DFT results

compound; symmetry; case; functional; remark; result
rock-salt zirconium nitride; -; complex formed by carbon at the nitrogen position and a nitrogen monovacancy (CN–VN), at the global minimum of its migration energy profile; RPBE; "a rival form or path lies close; not checked against measurements"; relaxation volume 2.3 Å³
single O atom interacting with a free-standing graphene sheet with one C vacancy; -; -; rev-vdW-DF2 on r²SCAN+rVV10 geometries; barely checked against measurements; "binding energy (at its deepest site, against the free atom, positive if bound) 7.89 eV; energy relative to ½ O2 (at its deepest site) -4.83 eV; energy relative to an adatom on the pristine sheet (at its deepest site) -5.71 eV"
slab model of the orthorhombic Pca21 Hf0.5Zr0.5O2 (111) surface (free-standing, 5 cation layers); -; polar along c, Hf and Zr ordered in alternate layers, after adsorption of 2 H2O on each face of the 45 Å² cell; r²SCAN on r²SCAN+rVV10 geometries; not checked against measurements; energy of the crystal that it was cut from relative to the bulk monoclinic (P21/c) phase 54.6 meV per cation
H interstitial in amorphous In-Ga-Zn-O (In:Ga:Zn = 1:3:6); -; 154-atom supercell, sample 8, E_F at the CBM, referenced to ½H2; HISS; "a learned potential made the glass; not checked against measurements; includes a lasting rearrangement of the glass"; formation energy at the most stable site (charge -1, as a hydroxyl beside two trapped electrons) -0.01 eV
corundum (aluminum oxide); -; complex formed by chlorine at the oxygen position and an oxygen monovacancy (ClO–VO), charge 0, spin 1/2, about C1 symmetry, nucleus: O with 4 Al at 1.85 to 2.05 Å, 2.95 Å from the atom with the most spin; r²SCAN on HSE06 geometries; -; "quadrupole coupling eQVzz/h of ¹⁷O 2.63 MHz; net spin on the atom (in its Voronoi cell) 0.040 electrons"
diamond cubic silicon; -; substitutional palladium atom (PdSi), charge-neutral; r²SCAN + T-matrix and Boltzmann transport; "this method missed its lab check; rough, as its electronic state depends on the k-points; rough, as an atom is too loosely held to be harmonic"; "lattice thermal conductivity at 300 K (1e17 defects/cm³) 157 W/(m K); lattice thermal conductivity at 300 K (1e18 defects/cm³) 135 W/(m K); lattice thermal conductivity at 300 K (1e19 defects/cm³) 87.7 W/(m K); lattice thermal conductivity at 300 K (1e20 defects/cm³) 31.0 W/(m K); lattice thermal conductivity at 300 K (1e21 defects/cm³) 6.12 W/(m K)"
ruthenium; P6_3/mmc; diffusion of interstitial chlorine, along the fastest diffusion direction, nearly isotropic; PBEsol + harmonic transition-state theory on rescaled r²SCAN geometries and vibrations; "not checked against measurements; the small cell strains the interstitial, raising its energy; the small cell strains the saddle, raising its energy; most of the impurity would be trapped at vacancies, so a measured diffusivity would be lower"; "log10 of the diffusivity in m²/s (100 °C) -18.9; log10 of the diffusivity in m²/s (400 °C) -13.3; log10 of the diffusivity in m²/s (800 °C) -10.7; activation energy of diffusion (Arrhenius slope at 400 °C) 0.93 eV; log10 of the diffusion prefactor D0 in m²/s (400 °C) -6.3"
low quartz (silica); -; complex formed by boron at the silicon position and carbon at the oxygen position (BSi–CO), 0 charge state, S = 1/2, symmetry close to C1; HSE06; -; "net spin on all the B atoms 0.01 electrons; net spin on all the C atoms 0.74 electrons; net spin on all the O atoms 0.21 electrons; net spin on all the Si atoms 0.04 electrons"
(001)-oriented ferroelectric PbTiO3 film (P4mm) sandwiched between short-circuited rhodium-terminated RhAl(001) electrodes; -; ferroelectric thickness 17 cation layers, PbO terminal planes, CsCl-structure RhAl contacts strained to match the film, ideally abrupt interfaces, one domain; PBEsol with a finer k-mesh on r²SCAN+rVV10 geometries; "the same calculation in HSE06 missed its lab check; the electrode is strained by up to 7.8%"; "electron barrier (interface that the polarization points away from) 0.75 eV; electron barrier (interface that the polarization points toward) 0.49 eV; hole barrier (interface that the polarization points away from) 0.95 eV; hole barrier (interface that the polarization points toward) 1.20 eV"
O in place of one Mo atom 1.2 Å below the Si-terminated hexagonal MoSi2(10-11) surface; -; O relaxes off the site; r²SCAN+rVV10 on rescaled rev-vdW-DF2 geometries; the same calculation in rev-vdW-DF2 missed its lab check on pure metals; "substitution energy (O taken from gaseous H2O minus H2, Mo returned to solid Mo) 0.89 eV; segregation energy (from the like site 4.6 Å deep, negative if this site is favored) -2.45 eV"
the gas-phase reaction BCl2(NHiPr) → BCl2 + NHiPr; -; -; a collision-limit estimate on PBE0-D3(BJ); not checked against measurements; "log10 of an upper bound on the high-pressure rate constant in s⁻¹ (200 °C) -39.0; log10 of an upper bound on the high-pressure rate constant in s⁻¹ (300 °C) -28.6; log10 of an upper bound on the high-pressure rate constant in s⁻¹ (400 °C) -21.4"
gas-phase reaction BiH2(SH) → BiH + H2S; -; -; PBE0-D3(BJ); -; "magnitude of the transition state's imaginary frequency 769 cm-1; Bi-H distance in the transition state (breaking bond) 1.990 Å; Bi-S distance in the transition state (breaking bond) 2.724 Å; S-H distance in the transition state (forming bond) 1.609 Å"
a shorted capacitor of tetragonal (P4mm) BaTiO3 (001) between Ru-ended RuAl(001) electrodes; -; 16 cation planes thick, ending in TiO2 below and BaO above, CsCl-type RuAl strained to fit the film, abrupt single-domain model, polarized toward the top interface; RPBE on r²SCAN+rVV10 geometries; "not checked against measurements; the electrode is strained by up to 5.9%; carriers spilled into the film in r2SCAN+rVV10, so barriers and fields reflect a pinned band edge, not the interface"; out-of-plane electric field in the film (negative if it opposes the polarization) -2.1 MV/cm
a-HfO2 with an OH site density of 6.7 sites/nm²; -; "reaction MoCl5 → MoCl4* + Cl* at a full inhibitor layer of butanethiol (bound by BuSH + OH* → C4H9S* + H2O; 3.3 per nm²), 10 Pa gas pressure, 1.19 nm² cell"; transition-state theory on r²SCAN+rVV10; "not checked against measurements; from a constrained structure, not a true saddle; one patch of a glass that a learned potential made; with estimated vibrations"; "log10 of the prefactor of the reaction from the adsorbed state in s⁻¹ (400 °C) 13.2; log10 of the rate constant of the reaction from the adsorbed state in s⁻¹ (400 °C) 2.9"
monoclinic (P21/c) Hf0.5Zr0.5O2 with Ga on 6.25% of the cation sites and compensating vacancies on 1.56% of the O sites; -; clamped to the polar phase's (001) plane at +1% biaxial strain, in its own lowest orientation, one quasi-random Hf15Zr15Ga2O63 cell; r²SCAN+rVV10; not checked against measurements; "mean static permittivity (at fixed strain) 18.3; static permittivity normal to the film (at fixed strain, with its long axis in the film's plane and its twofold axis in the film's plane) 20.8; mean optical permittivity 4.65; lowest principal static permittivity (at fixed strain) 15.3; middle principal static permittivity (at fixed strain) 18.6; highest principal static permittivity (at fixed strain) 20.9"
low-density a-InGaZnO4 model with ρ = 5.24 g·cm⁻³; -; O atom (bonded to 1 In, 1 Ga and 1 Zn at 1.86 to 2.17 Å), defect-free, melt-quenched sample 4; r2SCAN; "such values missed their lab check; a learned potential made the glass"; "quadrupole coupling C_Q of ¹⁷O 6.12 MHz; field-gradient asymmetry η 0.61"
the gas-phase dissociation AsHEt → AsH + C2H5; -; -; CCSD(T)//ωB97X-D3(BJ); not checked against measurements; bond dissociation energy at 0 K 2.33 eV
Sn-substituted 4H-SiC (P63mc, 2.78% of Si atoms replaced, dopant density 1.3×10²¹ cm⁻³); -; neutral dopant in a periodic supercell, hexagonal site with 4 C neighbors, undoped r2SCAN lattice parameters, 3m site symmetry, without SOC; r2SCAN; "not checked against measurements; another form is close in energy, and other methods may prefer it"; "band velocity relative to the undoped band's (corrected for the array's band folding, conduction band, at the level that one electron per dopant would reach) 0.99; spectral weight kept by the unfolded band (conduction band, at the level that one electron per dopant would reach) 96 %; share of the band on Sn (conduction band, at the level that one electron per dopant would reach) 2.2 %; share of the band on the replaced atom before doping (conduction band, at the level that one electron per dopant would reach) 1.9 %"
F-covered Nb(110) (7.3 F atoms per nm² on the terrace); -; etch step *NbF4 + *F → NbF5(g) (the Nb is an adatom, and takes F from the terrace), surface area of 1.23 nm² per cell; RPBE//r²SCAN+rVV10; "not checked against measurements; a higher saddle may lie on the way"; "activation barrier 0.93 eV; reverse barrier (from the adsorbed products) -0.03 eV; overall barrier (largest rise from any state to a later one, desorption included) 1.67 eV"
In-Ga-Zn oxide (amorphous, 2:1:2 metal atomic ratio); -; "Zn atom (bonded to 4 O; 3.95 Å from the defect) at interstitial H (charge -1; as H on metal; nearest metals In at 1.9 Å, In at 2.0 Å, Zn at 3.1 Å, Zn at 3.3 Å and Zn at 3.5 Å)"; r2SCAN; "such values missed their lab check; a learned potential made the glass; usually not the lowest form at this charge; includes a lasting rearrangement of the glass; the sign means little, as η is near 1"; "quadrupole coupling C_Q of ⁶⁷Zn 16.9 MHz; field-gradient asymmetry η 0.96"
beta-silicon nitride; -; complex formed by titanium at the silicon position and a hydrogen interstitial (Ti_Si–H_i), charge 0, spin 1/2, about Cs symmetry, nucleus: Si with 4 N at 1.73 to 1.74 Å, 4.64 Å from the atom with the most spin; PBEsol on HSE06 geometries; -; net spin on the atom (in its Voronoi cell) 0.003 electrons
an O vacancy near the interface of amorphous Al2O3 on amorphous InGaZn4O7; -; 0.1 Å into the amorphous Al2O3 from interface 1, at a site bonded to 2 Al + 2 Zn; HSE06; one site in one model; "net spin moment (charge state +2) 0.00 μB; shortest distance across the vacancy, Zn-Zn (charge state +2) 3.00 Å"
a 5-layer stack of MoS2 in AbA BaB AcA CaC AcA stacking; -; sites lettered from the bottom, anions in capitals; r²SCAN+rVV10; not checked against measurements; "mean electrostatic potential at layer 5's atoms minus layer 4's (from the bottom) -7.5 mV; electron transfer upward from layer 4 to layer 5 0.07 ×10¹² cm⁻²"
wurtzite GaN with B on 4.17% of the cation sites; -; (0001) film at -1% biaxial strain, one quasi-random Ga46B2N48 cell, uniform polarization reversal through the layered hexagonal structure; r2SCAN; -; spontaneous polarization (half the charge switched along c) 139.8 μC/cm²
MoO2Cl2 adsorbed on bare TiN(111), ending in Ti; -; coverage 1.08 per nm², intact; r²SCAN+rVV10; "partly dissociated, with a bond stretched by over 18%; the slab's magnetism is unchecked; the slab's magnetism is probably much exaggerated; at best metastable, as a reacted form is lower in r2SCAN+rVV10"; "shortest bond from adsorbate Cl to surface Ti 2.52 Å; shortest bond from adsorbate Mo to surface Ti 2.45 Å; shortest bond from adsorbate O to surface Ti 2.00 Å; largest change in Mo-Cl bond length on adsorption 0.451 Å; largest change in Mo-O bond length on adsorption 0.421 Å"
NH3 on Ni-terminated delta-Ni2Si(100), cell setting b < a < c; -; in-plane cell area 1.05 nm²; RPBE//rev-vdW-DF2; not checked against measurements; "mean adsorption energy per adsorbate (negative if bound) (1.0 per nm²) -0.83 eV; mean adsorption energy per adsorbate (negative if bound) (1.9 per nm²) -0.74 eV; mean adsorption energy per adsorbate (negative if bound) (2.9 per nm²) -0.62 eV; mean adsorption energy per adsorbate (negative if bound) (3.8 per nm²) -0.50 eV; mean adsorption energy per adsorbate (negative if bound) (4.8 per nm²) -0.38 eV; mean adsorption energy per adsorbate (negative if bound) (5.7 per nm²) -0.28 eV"
bare W(110) versus 4H-SiC(0001), with one H on each top Si atom; -; "initial uptake of tetrakis(dimethylamido)hafnium after the inhibitor (dimethylamino)trimethylsilane (100 Pa; a layer with a one-molecule gap in each cell wherever it stays), precursor pressure of 10 Pa"; transition-state theory on r²SCAN+rVV10 (no better than guessing on published processes); "this method missed its lab check on sticking probabilities; first steps on ideal surfaces, not a film's selectivity; this approach missed its lab check on selectivity; uptake on H-terminated SiC is rough; uptake on W(110) may be too high"; "log10 of the uptake rate on W(110) over that on H-terminated SiC (150 °C) 14.5; log10 of the uptake rate on W(110) over that on H-terminated SiC (250 °C) 13.6; log10 of the uptake rate on W(110) over that on H-terminated SiC (350 °C) 12.8"
copper dialuminide; I4/mcm; zinc diffusion via vacancies, Al-site substitutional–vacancy pair, vacancy also on the Al site; optB86b-vdW on r²SCAN geometries; not checked against measurements; solute-vacancy binding energy (positive if they attract) 0.16 eV
carbon; Fd-3m; under (111)[11-2] shear, all other stress components relaxed; PBEsol; not checked against measurements; engineering shear strain at the peak stress 33.2 %
5-layer stack of GaSe in AbbA BccB AbbA BccB AbbA stacking; -; stacking listed bottom to top, anions in uppercase; rev-vdW-DF2; not checked against measurements; "spacing between the facing atomic planes of layers 1 and 2 (from the bottom) 3.219 Å; spacing between the facing atomic planes of layers 2 and 3 (from the bottom) 3.214 Å; spacing between the facing atomic planes of layers 3 and 4 (from the bottom) 3.214 Å; spacing between the facing atomic planes of layers 4 and 5 (from the bottom) 3.219 Å"
InAs (F-43m) with S on 3.12% of the As sites (5.6×10²⁰ cm⁻³); -; periodic array of neutral dopants, at the undoped r2SCAN+rVV10 lattice, no spin-orbit coupling; r2SCAN; "not checked against measurements; the sampled k-points may miss some valleys"; Fermi level above the conduction band edge 1.332 eV
N on O's site in amorphous In-Ga-Zn oxide (In:Ga:Zn = 1:2:1); -; at an O site originally bonded to Zn at 1.93 Å, Zn at 1.94 Å, Zn at 2.01 Å, Ga at 2.02 Å; r2SCAN; "a learned potential made the glass; not checked against measurements, and a related check on crystals missed; one site in one model"; "reaction energy of filling the O vacancy (negative if favourable) (from ½N2, charge 0 when empty and -1 when filled, Fermi level at the conduction band minimum) 0.84 eV; reaction energy of filling the O vacancy (negative if favourable) (from ½N2, charge +2 when empty and -1 when filled, Fermi level at the conduction band minimum) 1.53 eV"